Calculated properties

1. SrCaAlTaO6 (F-43m): HISS+SOC (remark: doubtful: it includes the strain energy of another functional's geometry) energy of mixing ΔE_mix (reference states: Sr2AlTaO6 and Ca2AlTaO6, both in space group Fm-3m) 2.960 meV/atom